compound & space group & system & method & remark & largest displacement of a host atom [Å] \\
\hline
MoB₄ & No. 71 & neutral Hᵢ, 40-atom cell & GGA-PBEsol & - & 0.090 \\
ordered Ga₀.₂Al₀.₈As₀.₆Sb₀.₄ & No. 8 & neutral Alᵢ, 30-atom cell & r²SCAN & - & 0.258 \\
beta-Si₃N₄ & - & neutral Siᵢ, 28-atom cell & GGA-PBE & - & 0.272 \\
InGaO3 & R32 & neutral H interstitial, 40-atom cell & GGA-PBE & - & 0.242 \\
ordered Hg₀.₅Zn₀.₅S & No. 160 & neutral Oᵢ, 28-atom cell & r²SCAN & - & 0.587 \\
MnSO4 & Cmcm & neutral S interstitial, 36-atom cell & GGA-PBE & - & 1.952 \\
Mg₃Sb₂ & No. 164 & neutral Cuᵢ, under -1.5% of biaxial strain in the (0001) plane, 45-atom cell & GGA-PBEsol & - & 0.367 \\
CuZrSi₂ & No. 129 & neutral Bᵢ, under -1% of biaxial strain in the (001) plane (on the ordered crystal's own axes), 32-atom cell & GGA-PBE & - & 0.286 \\
CsBe2BO3F2 & R32 & neutral Cs interstitial, 36-atom cell & GGA-PBEsol & - & 0.609 \\
InLiCs₂Br₆ & No. 225 & neutral Hᵢ, 30-atom cell & GGA-PBE & - & 0.578 \\
Ga₂S₂Te & No. 109 & neutral Liᵢ, 30-atom cell & GGA-PBEsol & - & 0.131 \\
ordered PbZr₀.₅Ti₀.₅O₃ & No. 99 & neutral Tiᵢ, 30-atom cell & GGA-PBE & - & 1.470 \\
ordered Mo₀.₇₅W₀.₂₅S₂ & No. 44 & neutral Moᵢ, 24-atom cell & r²SCAN+D3(BJ) & doubtful: the cells may differ in a second way, such as a distortion that only some of them made, so their differences needn't come from the stated change & 0.948 \\
CaSeO4 & P6222 & neutral O interstitial, 36-atom cell & GGA-PBEsol & - & 1.431 \\
ScGe₂SbTe₅ & No. 156 & neutral Hᵢ, 36-atom cell & rev-vdW-DF2 & - & 0.124 \\
ordered ZnS₀.₅Se₀.₅ & No. 115 & neutral Znᵢ, 32-atom cell & GGA-PBE & - & 0.121 \\
ordered Mg₀.₅Zn₀.₅O & No. 156 & neutral Hᵢ, under -1.5% of biaxial strain in the (0001) plane, 36-atom cell & GGA-PBEsol & - & 0.358 \\
pseudocubic In₂CdSe₄ & - & neutral Oᵢ, 28-atom cell & GGA-PBE & - & 0.536 \\
GeSi5N8 & Pm & neutral N interstitial, 28-atom cell & GGA-PBE & - & 0.150 \\
zinc-blende HfC & F-43m & neutral C interstitial, 32-atom cell & GGA-PBEsol & - & 0.540 \\
chalcopyrite GaCuSe₂ & No. 122 & neutral Seᵢ, 32-atom cell & GGA-PBEsol & - & 1.188 \\
GaBAsSb & R3m & neutral Ga interstitial, 28-atom cell & DFT-LDA & - & 2.350 \\
Ga₆N₅As & No. 156 & neutral V_Ga (site 6 of 6), 36-atom cell & GGA-PBEsol & - & 0.351 \\
Ga6P3AsSb2 & Pm & neutral Li interstitial, 24-atom cell & GGA-PBEsol & - & 0.121 \\
GaB₂As₃ & No. 156 & neutral Liᵢ, 24-atom cell & GGA-PBEsol & - & 0.119 \\
Ga₂InN₂Sb & No. 8 & neutral Sb_In, 30-atom cell & GGA-PBEsol & - & 0.087 \\
trigonal Te & - & neutral Oᵢ, 27-atom cell & GGA-PBEsol & - & 0.416 \\
Ge₃N₄ & No. 220 & neutral Liᵢ, 28-atom cell & GGA-PBEsol & - & 0.215 \\
Na₃OCl & No. 221 & neutral Oᵢ, 40-atom cell & r²SCAN & - & 0.411 \\
Mn₅O₈ & No. 12 & neutral Hᵢ, 26-atom cell & GGA-PBE & doubtful: this method may have relaxed the cell to another structure than the given one & 0.299 \\
LiIO₃ & No. 173 & neutral Fᵢ, 30-atom cell & GGA-PBE & - & 1.642 \\
ordered Ga₀.₇₅Al₀.₂₅As & No. 38 & neutral Asᵢ, 32-atom cell & GGA-PBEsol & - & 1.350 \\